Calculated properties

At the SevenNet-l3i5 (machine-learned potential) level, Al4Pt2GaGe (space group P-6m2) shows a ΔEf of -0.4 eV atom⁻¹.

According to rVV10, W2SeSTe2 (space group Pm) has a ΔEf of -0.3 eV atom⁻¹.

At the r2SCAN level, AlSiCN (space group P3m1) shows a ΔEf of -1.0 eV atom⁻¹.

At the LDA level, the Ir-Cu-Al compound Ir2Cu3Al3 (space group P-62m) (remark: doubtful: it includes the strain energy of another functional's geometry) shows a ΔEf of -0.4 eV atom⁻¹.

According to PBEsol, MgCd2HgS4 (magnesium cadmium mercury sulfide) (space group I-42m) has a ΔEf of -0.7 eV atom⁻¹.

At the AM05 level, BaAgGaGe2 (space group I-4m2) (remark: doubtful: it includes the strain energy of another functional's geometry) shows a ΔEf of -0.4 eV atom⁻¹.

According to r2SCAN, V2Se3 (space group R-3c) (remark: not the ground state; doubtful) has a ΔEf of -0.8 eV atom⁻¹.

According to MACE-MPA-0 (machine-learned potential), the Nb-Mo-Ru-Rh compound Nb2MoRu4Rh (space group P4/mmm) has a ΔEf of -0.1 eV atom⁻¹.

At the r²SCAN+D3(BJ)-ATM level, Ti3Nb3Pt2 (space group Pmm2) shows a ΔEf of -0.6 eV atom⁻¹.

At the vdW-DF-cx level, CuHg2GaTe3S (space group Cm) (remark: doubtful: it includes the strain energy of another functional's geometry) shows a ΔEf of -0.2 eV atom⁻¹.

According to r2SCAN, AgTlGeH6 (space group P312) has a ΔEf of 0.4 eV atom⁻¹.

According to r2SCAN, LuAs2P (space group Pm) has a ΔEf of -0.8 eV atom⁻¹.

At the LDA level, PbMgSeS (space group P1) shows a ΔEf of -0.9 eV atom⁻¹.

According to HSE06, VLi2NaS2Se2 (space group Cmm2) (remark: doubtful: it includes the strain energy of another functional's geometry) has a ΔEf of -1.1 eV atom⁻¹.

At the PBEsol level, BaMg4Ge3 (barium magnesium germanide) (space group P4/mmm) shows a ΔEf of -0.4 eV atom⁻¹.

At the r2SCAN level, Sn5SSe3Te (space group I4mm) shows a ΔEf of -0.4 eV atom⁻¹.